Calculated properties

[DFT-PBE] AlGa₃AsSb₃ (#156), -1% isotropic strain within the (101̄0) plane: average volume per atom = 28.1 Å3/atom